DFT results

gas-phase dissociative ionization e⁻ + MoCp2 → MoCp + Cp⁺ + 2 e⁻ / B2GP-PLYP-D3(BJ)//ωB97X-D3(BJ) (remark: not checked against measurements) / 0 K thermochemical threshold energy 13.88 eV
gas-phase ion-pair formation e⁻ + WEtCl5 → WEtCl4⁺ + Cl⁻ + e⁻ / B2GP-PLYP-D3(BJ)//ωB97X-D3(BJ) (remark: not checked against measurements) / 0 K thermochemical threshold energy 6.47 eV
gas-phase dissociative ionization e⁻ + IrMe(CO)4 → Ir(CO)4⁺ + CH3 + 2 e⁻ / r²SCAN-D4//ωB97X-D3(BJ) (remark: not checked against measurements) / 0 K thermochemical threshold energy 9.28 eV
e + Fe(C2H4)(CO)3 → C2H4 + Fe(CO)3+ + 2e (dissociative ionization, gas phase) / B2GP-PLYP-D3(BJ)//ωB97X-D3(BJ) (remark: not checked against measurements; a ground state's spin is unsure; spin-contaminated) / 0 K thermochemical threshold energy 8.16 eV
gas-phase DI channel e⁻ + SbH2 → 2e⁻ + SbH⁺ + H / CCSD(T)//ωB97X-D3(BJ) (remark: not checked against measurements) / 0 K thermochemical threshold energy 11.20 eV
loss of Cl⁻ from GaClI on gas-phase electron attachment to leave neutral GaI / PBE0-D3(BJ)//ωB97X-D3(BJ) (remark: not checked against measurements) / 0 K thermochemical threshold energy -1.24 eV
the gas-phase dissociative ionization e⁻ + C6H5I → C6H4I⁺ (SMILES Ic1[c]cccc1) + H + 2 e⁻, parent molecule: iodobenzene / r²SCAN-D4//ωB97X-D3(BJ) / 0 K thermochemical threshold energy 12.95 eV
e + Nb(SiH3)Cl4 → SiH3 + NbCl4+ + 2e (dissociative ionization, gas phase) / r²SCAN-D4//ωB97X-D3(BJ) (remark: not checked against measurements) / 0 K thermochemical threshold energy 8.96 eV
gas-phase dissociative electron attachment e⁻ + TaF5(NHMe2) → TaF4(NHMe2) + F⁻ / ωB97M-V//ωB97X-D3(BJ) (remark: not checked against measurements) / 0 K thermochemical threshold energy 2.95 eV
gas-phase dissociative ionization e⁻ + Hmmp → mmp + H⁺ + 2 e⁻, parent molecule: 1-methoxy-2-methyl-2-propanol, mmp: 1-methoxy-2-methyl-2-propoxyl radical / ωB97M-V//ωB97X-D3(BJ) / 0 K thermochemical threshold energy 17.94 eV
gas-phase ion-pair formation e⁻ + Te(vinyl) → Te⁻ + C2H3⁺ + e⁻ / PBE0-D3(BJ)//ωB97X-D3(BJ) (remark: not checked against measurements) / 0 K thermochemical threshold energy 9.48 eV
e + NbO2(OH) → OH + NbO2+ + 2e (dissociative ionization, gas phase) / ωB97M-V//ωB97X-D3(BJ) (remark: not checked against measurements) / 0 K thermochemical threshold energy 12.76 eV
the gas-phase dissociative ionization e⁻ + AlFBr2 → AlBr2 + F⁺ + 2 e⁻ / CCSD(T)//ωB97X-D3(BJ) (remark: not checked against measurements) / 0 K thermochemical threshold energy 23.92 eV
dissociative electron attachment to gas-phase TaO2(OH) forming OH⁻ and TaO2 / ωB97M-V//ωB97X-D3(BJ) (remark: not checked against measurements) / 0 K thermochemical threshold energy 3.32 eV
the gas-phase dissociative ionization e⁻ + SeF3 → SeF2⁺ + F + 2 e⁻ / PBE0-D3(BJ)//ωB97X-D3(BJ) (remark: not checked against measurements) / 0 K thermochemical threshold energy 12.52 eV
formation of F⁻ and neutral GaF2(thf) by DEA to GaF3(thf) in the gas phase, thf: tetrahydrofuran / B2GP-PLYP-D3(BJ)//ωB97X-D3(BJ) (remark: not checked against measurements) / 0 K thermochemical threshold energy 2.28 eV
loss of F⁻ from SiF2ClI on gas-phase electron attachment to leave neutral SiFClI / ωB97M-V//ωB97X-D3(BJ) (remark: not checked against measurements) / 0 K thermochemical threshold energy 3.28 eV
gas-phase dissociative ionization e⁻ + Ta(iPr)F4 → TaF4 + iPr⁺ + 2 e⁻ / r²SCAN-D4//ωB97X-D3(BJ) (remark: not checked against measurements) / 0 K thermochemical threshold energy 9.99 eV
gas-phase dissociative ionization e⁻ + MoCp(allyl)(CO)2 → MoCp(allyl)(CO) + CO⁺ + 2 e⁻ / PBE0-D3(BJ)//ωB97X-D3(BJ) (remark: not checked against measurements; a ground state's spin is unsure) / 0 K thermochemical threshold energy 16.23 eV
the gas-phase dissociative electron attachment e⁻ + EtCp → C7H8⁻ (SMILES CCC1=CC=C[C]1) + H, parent molecule: ethylcyclopentadienyl radical / r²SCAN-D4//ωB97X-D3(BJ) (remark: not checked against measurements) / 0 K thermochemical threshold energy 3.10 eV
ion-pair dissociation channel e⁻ + B2Cl4 → BCl2⁻ + BCl2⁺ + e⁻ (gas phase), parent molecule: diboron tetrachloride / r²SCAN-D4//ωB97X-D3(BJ) (remark: not checked against measurements) / 0 K thermochemical threshold energy 10.33 eV
gas-phase reaction e + Te(NCO)2 → NCO⁺ + Te(NCO) + 2e / B2GP-PLYP-D3(BJ)//ωB97X-D3(BJ) (remark: not checked against measurements) / 0 K thermochemical threshold energy 14.30 eV
gas-phase dissociative ionization e⁻ + HfCl3(NMe2) → HfCl3⁺ + NMe2 + 2 e⁻ / CCSD(T)//ωB97X-D3(BJ) (remark: not checked against measurements) / 0 K thermochemical threshold energy 12.08 eV
gas-phase DI channel e⁻ + ReCl3 → 2e⁻ + ReCl2⁺ + Cl / r²SCAN-D4//ωB97X-D3(BJ) (remark: not checked against measurements) / 0 K thermochemical threshold energy 12.17 eV
gas-phase dissociative electron attachment e⁻ + ZnEtPh → ZnEt + Ph⁻ / ωB97M-V//ωB97X-D3(BJ) (remark: not checked against measurements) / 0 K thermochemical threshold energy 2.38 eV
gas-phase dissociative electron attachment e⁻ + SiMe(SH) → SiMe⁻ + SH / ωB97M-V//ωB97X-D3(BJ) (remark: not checked against measurements) / 0 K thermochemical threshold energy 3.15 eV
e + InH(OH)2 → OH + InH(OH)+ + 2e (dissociative ionization, gas phase) / PBE0-D3(BJ)//ωB97X-D3(BJ) (remark: not checked against measurements) / 0 K thermochemical threshold energy 10.71 eV
gas-phase ion-pair formation e⁻ + Pt(MeCp)Me → Pt(MeCp)⁺ + CH3⁻ + e⁻ / PBE0-D3(BJ)//ωB97X-D3(BJ) (remark: not checked against measurements; a ground state's spin is unsure) / 0 K thermochemical threshold energy 9.68 eV
e + Mn(CO)3 → CO + Mn(CO)2+ + 2e (dissociative ionization, gas phase) / CCSD(T)//ωB97X-D3(BJ) (remark: not checked against measurements; a large triples correction; spin-contaminated) / 0 K thermochemical threshold energy 7.49 eV
gas-phase dissociative ionization e⁻ + SnMe(NH2)3 → SnMe(NH2)2 + NH2⁺ + 2 e⁻ / r²SCAN-D4//ωB97X-D3(BJ) (remark: not checked against measurements) / 0 K thermochemical threshold energy 13.94 eV
gas-phase dissociative ionization e⁻ + InMe3(NMe3) → InMe3⁺ + NMe3 + 2 e⁻ / ωB97M-V//ωB97X-D3(BJ) (remark: not checked against measurements) / 0 K thermochemical threshold energy 8.91 eV
the gas-phase dissociative electron attachment e⁻ + ZnEtBr → ZnBr + C2H5⁻ / ωB97M-V//ωB97X-D3(BJ) (remark: not checked against measurements) / 0 K thermochemical threshold energy 3.14 eV